First-principles data

| Formula | Space group | System | Theory | Remark | Result |
|---|---|---|---|---|---|
| AgRhF4 | C2/c | - | HSE06 | - | electronic permittivity 2.99; refractive index 1.73; birefringence 0.182; reflectance below the gap 0.071; electronic polarisability 8.20 Å³ per formula unit |
| BiCuS | P1 | - | r2SCAN | - | vibrational free energy (50 K) 24 meV/atom; vibrational free energy (100 K) 16 meV/atom; vibrational free energy (200 K) -12 meV/atom; vibrational free energy (298 K) -51 meV/atom; vibrational free energy (600 K) -214 meV/atom; vibrational free energy (1000 K) -490 meV/atom |
| h-BN | - | electrons in the conduction band | HSE06 + spin-orbit coupling | - | highest power factor over relaxation time (with a coefficient of at least 100 microvolt per K, 900 K) 39 ×10¹⁰ W/(m K² s) |
| BaSrMnS3 | Pnma | temp. 600 K | r2SCAN+rVV10 | - | lattice thermal conductivity 0.97 W/(m K); isotopically pure lattice thermal conductivity 0.97 W/(m K); lattice thermal conductivity in 100 nm grains 0.86 W/(m K); lattice thermal diffusivity 0.60 mm²/s; isochoric heat capacity 1.61 MJ/(m³ K); heat capacity weighted anharmonic linewidth percent of frequency 4.2 |
| BaSrAuP | F-43m | - | r2SCAN+rVV10 and r2SCAN | - | largest shear thickness coupling k2 0.6 %; largest clamped film e31f 0.25 C/m²; largest harvesting figure 0.22 GPa |
| SrS3 | P-421m | electrons in the conduction band | r2SCAN + spin-orbit coupling | - | highest power factor over relaxation time (300 K) 17 ×10¹⁰ W/(m K² s); highest power factor over relaxation time (600 K) 44 ×10¹⁰ W/(m K² s); highest power factor over relaxation time (900 K) 67 ×10¹⁰ W/(m K² s) |
| LaNbO4 | P2/c | - | r2SCAN | - | strongest infrared line 638 cm-1; strongest infrared line's intensity 1663 km/mol; total infrared intensity 6998 km/mol; highest polar longitudinal frequency 825 cm-1 |
| KGe3TaO9 | P-6c2 | - | r2SCAN | - | mean on site force constant (K) 20 N/m; mean on site force constant (Ge) 603 N/m; mean on site force constant (Ta) 530 N/m; mean on site force constant (O) 285 N/m |
| okayamalite (Ca2SiB2O7) | - | - | r2SCAN | - | elastic constant (C11) 315 GPa; elastic constant (C12) 107 GPa; elastic constant (C13) 78.5 GPa; elastic constant (C33) 254 GPa; elastic constant (C44) 78.9 GPa; elastic constant (C66) 113 GPa |
| MgMnF4 | P21/c | at 300 K | r2SCAN+U | - | lattice thermal conductivity within one 100 nm grain (a) 4.8 W/(m K); lattice thermal conductivity within one 100 nm grain (b) 4.6 W/(m K); lattice thermal conductivity within one 100 nm grain (c) 5.6 W/(m K) |
| Ba2HBr2F | P-4m2 | at 600 K | r2SCAN+rVV10 | - | median free path (heat carriers) 7.8 nm; median speed (heat carriers) 1.7 km/s; median lifetime (heat carriers) 4.6 ps |
| MgSc2SnO6 | R3 | temp. 300 K | r2SCAN | - | lattice thermal conductivity within one 100 nm grain (a) 6.0 W/(m K); lattice thermal conductivity within one 100 nm grain (b) 6.0 W/(m K); lattice thermal conductivity within one 100 nm grain (c) 5.6 W/(m K) |
| KFeF4 | Cmcm | - | r2SCAN+U and HSE06 | - | electronic permittivity 2.19; ionic permittivity 4.45; refractive index 1.48; birefringence 0.019; reflectance below the gap 0.037; electronic polarisability 6.20 Å³ per formula unit |
| HfNbO4 | P21/c | - | r2SCAN | has imaginary modes | most imaginary phonon frequency -31 cm-1 |
| YCrSeO6 | P-31c | temp. 300 K | r2SCAN+U | - | frequency below which heat is carried in 100 nm grains (50%) 109 cm-1; frequency below which heat is carried in 100 nm grains (90%) 328 cm-1 |
| NaFeP2O6F2 | P21/c | - | HSE06 | - | electronic permittivity 2.64; refractive index 1.63; birefringence 0.023; reflectance below the gap 0.057; electronic polarisability 12.5 Å³ per formula unit |
| MnUO4 | Imma | temp. 300 K | r2SCAN+U | - | cubic forces at classical thermal displacements percent of harmonic 14; four phonon percent of heat carrying phonons scattering 7; tunnelling percent of conductivity 7 |
| InGaS2 | I4/mcm | holes | r2SCAN + spin-orbit coupling | The undoped crystal's own electrons and holes change the coefficient by 10 μV/K or more up to 10²⁰ per cm³ at 300 K, up to 10²⁰ at 600 K and up to 10²⁰ at 900 K, and the second set's often at heavier doping and lower temperature too. Those values, of which some even have their sign reversed, hang on the overlap, and on giving electrons and holes the same relaxation time. r2SCAN can close a real gap. HSE06 gives these bands no gap | Seebeck coefficient at 600 K (doping 1e+18 per cm³) 1 μV/K; Seebeck coefficient at 600 K (doping 1e+19 per cm³) 9 μV/K; Seebeck coefficient at 600 K (doping 1e+20 per cm³) 70 μV/K; Seebeck coefficient at 600 K (doping 1e+21 per cm³) 84 μV/K |
| BiAsO4 | I41/a | electrons | HSE06 + spin-orbit coupling | - | Seebeck coefficient at 300 K (doping 1e+18 per cm³) -569 μV/K; Seebeck coefficient at 300 K (doping 1e+19 per cm³) -371 μV/K; Seebeck coefficient at 300 K (doping 1e+20 per cm³) -185 μV/K; Seebeck coefficient at 300 K (doping 1e+21 per cm³) -56 μV/K |
| AgCd2InS4 | Cm | temp. 300 K | r2SCAN+rVV10 | - | lattice thermal conductivity 1.1 W/(m K); isotopically pure lattice thermal conductivity 1.1 W/(m K); lattice thermal conductivity in 100 nm grains 0.94 W/(m K); lattice thermal diffusivity 0.71 mm²/s; isochoric heat capacity 1.56 MJ/(m³ K); heat capacity weighted anharmonic linewidth percent of frequency 3.3 |
| SrAgScSe3 | P21/m | - | HSE06 + spin-orbit coupling | - | undoped carriers of each sign (900 K) 1.2e+16 per cm³ |
| HgZnS2 | P-4m2 | - | r2SCAN | - | elastic constant (C11) 105 GPa; elastic constant (C12) 37.9 GPa; elastic constant (C13) 59.8 GPa; elastic constant (C33) 89.6 GPa; elastic constant (C44) 30.0 GPa; elastic constant (C66) 13.3 GPa |
| CaZnOS | Cmc21 | - | r2SCAN | - | mean longitudinal polar phonon 52 meV |
| LaScS3 | Pnma | holes | r2SCAN + spin-orbit coupling | - | Seebeck coefficient at 900 K (doping 1e+18 per cm³) 643 μV/K; Seebeck coefficient at 900 K (doping 1e+19 per cm³) 446 μV/K; Seebeck coefficient at 900 K (doping 1e+20 per cm³) 262 μV/K; Seebeck coefficient at 900 K (doping 1e+21 per cm³) 123 μV/K |